At the r2SCAN+D3(BJ) level, a sheet of SrS2O6 (space group R3) (3 layers) shows a cleavage energy E_cl of 0.1 J m-2.
At the r2SCAN+D3(BJ) level, a 2D slab of Bi3S4 (space group R-3m, #166) (1-layer) shows a cleavage energy E_cl of 0.3 J m-2.
According to HSE06+D3, a 2D slab of Pt3S5Se (space group Cm, #8) (1-layer) has a cleavage energy E_cl of 0.3 J m-2.
At the rVV10 level, a sheet of W2SnS5Te (space group Cm) (1 layer) shows a cleavage energy E_cl of 0.4 J m-2.
At the rVV10 level, a 2D slab of Br6Ca2Hg (space group C2/m, #12) (1-layer) shows a cleavage energy E_cl of 0.2 J m-2.
According to PET-MAD-S 1.6+D3(BJ) (machine-learned potential), a 2D slab of SnTe4Zr (space group Cmc21, #36) (2 monolayers) has a cleavage energy E_cl of 0.4 J m-2.
According to r2SCAN+rVV10, a sheet of RuI3 (space group R-3) (2 layers) has a cleavage energy E_cl of 0.3 J m-2.
According to r2SCAN+D3(BJ), a 2D slab of MoReS4 (space group Pmmn, #59) (1-layer) has a cleavage energy E_cl of 0.5 J m-2.
At the rVV10 level, a 2D slab of Se8Ta3W (space group Cm, #8) (1-layer) shows a cleavage energy E_cl of 0.5 J m-2.
According to rVV10, a 2D slab of AgInP2Se6 (space group P-31c, #163) (1-layer) has a cleavage energy E_cl of 0.4 J m-2.
According to rVV10, a 2D slab of HfSe8TaTi2 (space group Cm, #8) (2 monolayers) has a cleavage energy E_cl of 0.5 J m-2.
At the r2SCAN+D3(BJ) level, a sheet of W2S2SeTe (space group Cm) (2 layers) shows a cleavage energy E_cl of 0.5 J m-2.
According to r2SCAN+rVV10, a 2D slab of ordered Hf0.5Ti0.5S2 (space group C2/m, #12) (1-layer) has a cleavage energy E_cl of 0.3 J m-2.
According to vdW-DF3-opt1, a 2D slab of S2Zr (space group R-3m, #166) (2 monolayers) has a cleavage energy E_cl of 0.3 J m-2.
According to r2SCAN+D3(BJ), a 2D slab of S5SeTe2Zr4 (space group Pm, #6) (1-layer) has a cleavage energy E_cl of 0.3 J m-2.
According to PET-MAD-S 1.6+D3(BJ) (machine-learned potential), a sheet of Pt3PdS8 (space group R-3m) (2 layers) has a cleavage energy E_cl of 0.5 J m-2.
According to HSE06+D3, a 2D slab of Hf5S5Se3Te2 (space group Cm, #8) (1-layer) has a cleavage energy E_cl of 0.2 J m-2.
According to PET-OMAD-S+D3(BJ) (machine-learned potential), a sheet of HfZr2S3Se3 (space group R3) (2 layers) has a cleavage energy E_cl of 0.7 J m-2.
According to r2SCAN+D3(BJ), a 2D slab of InSSb (space group C2/m, #12) (4 monolayers) has a cleavage energy E_cl of 0.3 J m-2.
According to MACE-MPA-0+D3(BJ) (machine-learned potential), a 2D slab of CaI6Th (space group C2/m, #12) (2 monolayers) has a cleavage energy E_cl of 0.2 J m-2.
At the r2SCAN+D3(BJ) level, a 2D slab of Mo3S5Se5Ta2 (space group Cm, #8) (1-layer) shows a cleavage energy E_cl of 0.5 J m-2.
At the r2SCAN+rVV10 level, a sheet of GeTe (space group R-3m) (1 layer) shows a cleavage energy E_cl of 0.3 J m-2.
According to r2SCAN+D3(BJ), a 2D slab of Ni2PTe2 (space group P63/mmc, #194) (2 monolayers) has a cleavage energy E_cl of 0.5 J m-2.
According to rVV10, a 2D slab of MnS2 (space group P-3m1, #164) (1-layer) has a cleavage energy E_cl of 0.4 J m-2.